r²SCAN molecular dynamics gives the recoil ejection of H from the surface of initially adsorbate-free Cu(111) slab with H added at an areal density of 18.2 nm⁻² (outermost surface H, 3-fold coordinated to Cu, one run after a 2.491 eV kick straight out along the normal, lateral cell area 0.66 nm², 0 K) a hydrogen height increase Δh at 2.55 fs of 0.54 Å, a hydrogen height increase Δh at 5.75 fs of 1.06 Å, a hydrogen height increase Δh at 10.77 fs of 1.58 Å and a hydrogen height increase Δh at 16.95 fs of 2.01 Å.
r²SCAN molecular dynamics gives the recoil ejection of H from the surface of NH2/NH-terminated β-Si3N4(10-10) (4.5 and 4.5 nm⁻², respectively) (one trajectory with 5.526 eV imparted along the outward normal to the topmost atom, H, held to the surface by 1 H-N bond, 1.32 nm² surface cell at 0 K) a hydrogen height increase Δh at 1.73 fs of 0.53 Å, a hydrogen height increase Δh at 4 fs of 1.03 Å, a hydrogen height increase Δh at 8.28 fs of 1.52 Å, a hydrogen height increase Δh at 15.24 fs of 2.00 Å, a hydrogen height increase Δh at 22.51 fs of 2.51 Å and a hydrogen height increase Δh at 29.81 fs of 3.02 Å.
r²SCAN molecular dynamics gives the recoil ejection of H from the surface of initially adsorbate-free Ru(0001) slab with H added at an areal density of 5.3 nm⁻² (outermost surface H, 3-fold coordinated to Ru, one run after a 3.034 eV kick straight out along the normal, lateral cell area 0.76 nm², 0 K) a hydrogen height increase Δh at 2.3 fs of 0.54 Å, a hydrogen height increase Δh at 5.06 fs of 1.06 Å, a hydrogen height increase Δh at 9.04 fs of 1.58 Å and a hydrogen height increase Δh at 14.02 fs of 2.01 Å.